Computed values

When a neutral oxygen vacancy in orthorhombic Sr<sub>2</sub>CuFeO<sub>5</sub> in Pmmm, no. 47 (in the oxygen-rich limit) is calculated with r²SCAN+U, the E<sub>f</sub> is 1.7 eV.
We ran our DFT code (PBE, 216 sites) and PyCCE on NV⁻ in diamond with back Si at (+0.5, +0.5, 0)% strain, 0.5% ¹³C and 1.5% ²⁹Si and found that its ¹³C isotropic hyperfine constant a at the C1 site is 126 MHz, its number of nuclear memories per center is 0.184, its effective transverse relaxation time T<sub>2</sub>* is 3.83 µs and its spin-echo coherence time is 1.95 ms.
We ran r²SCAN on cubic TaMnFeSi in F-43m, no. 216 and found that its volume is 12 A^3/atom.
We ran PBEsol on tetragonal ScIr<sub>2</sub>Si<sub>2</sub> in I4/mmm, no. 139 and found that its ρ<sub>calc</sub> is 10.44 g/cm^3 and its electronic density of states at the Fermi level N(E<sub>F</sub>) is 0.39 per eV per atom.
When RbKBi2O6 in R-3 is calculated with r²SCAN, the net magnetic moment μ is 0.0 μ_B/atom.
When rhombohedral ordered Ta<sub>0.5</sub>Nb<sub>0.5</sub>C in R-3m, no. 166 is calculated with r²SCAN, the volume is 11 A^3/atom.
We ran our DFT code (PBE, frozen lattice) on Al knocked out of AlN and found that its displacement energy E<sub>d</sub> is 23.5 eV, its electron threshold energy for knock-on displacement is 235 keV, its formation energy E<sub>f</sub> of the Frenkel pair is 18.3 eV and its activation energy E<sub>a</sub> for return to the lattice site is 5.18 eV.
We ran r²SCAN on the (0001) surface of YSF in R-3m and found that its surface energy γ is 0.9 J/m2.
When a (001) slab of tetragonal CeNi<sub>2</sub>Si<sub>2</sub> in I4/mmm, no. 139 is calculated with r²SCAN, the surface energy γ is 1.7 J/m2.
We ran RPBE on a (112) slab of tetragonal LaCuSi in I4<sub>1</sub>md, no. 109 (remark: on the Si side of (112), nearest to Si) and found that its RPBE energy of N<sub>2</sub> fragments coadsorbed on neighboring sites is -1.16 eV.
When Zn-doped (10^18.6 cm⁻³) InAs alloyed with 47% GaAs and grown at 700 °C with an anion share of 0.3 is calculated with VASP (PBEsol with hybrid band edges), the log₁₀ of the hole density in cm⁻³ is 18.60, the acceptor ionization energy is 0.0190 eV, the decimal logarithm of the compensation charge density in cm⁻³ is 15.37, the solid solubility as log10(atoms/cm³) is 19.71 and the supersaturation in energy terms is -0.354 eV.
We ran r²SCAN+rVV10 on Cs3CdCl5 in I4/mcm and found that its E<sub>form</sub> is -2.1 eV/atom.
When Si: silicon with 2 Pd and 1 H added, in charge state +1, structure 4565ec is calculated with our DFT code (PBEsol), the energy change from the start is -0.42 eV.
We ran r²SCAN, with faces that PET-OMat relaxed and DFT didn't on hexagonal gadolinium oxybromide in P-6m2, no. 187 (face: (0 0 1)) and found that its formation energy of a 5 nm nanoparticle (slabs relaxed with an MLIP only) is -2.894 eV/atom.
When tetragonal Rh<sub>7</sub>Ga<sub>8</sub> in I4/mmm, no. 139 is calculated with r²SCAN, the volume is 14 A^3/atom.
We ran r²SCAN on orthorhombic Tm(SeO<sub>3</sub>)Cl in Pnma, no. 62 and found that its E<sub>form</sub> is -2.3 eV/atom.